| crystal | system | method | remark | shortest bond length N-Ti [Å] | longest bond length N-Ti [Å] | bond length N-Si (to the adsorbate) [Å] |
|---|---|---|---|---|---|---|
| NH/TiN(111) (1 ML, bulk-continuation N sites) | surface N atom (bonded to 3 Ti, and to Si of the adsorbate; 0.1 Å above the adsorbate-free surface's top heavy atom) beside the adsorbed product of the step N-H* + SiH2(NEt2)2 → N-SiH2(NEt2)* + HNEt2, adsorbate coverage of 1.08 per nm² | r2SCAN+rVV10 | an idealized termination; the product may have lower forms | 2.06 | 2.07 | 1.70 |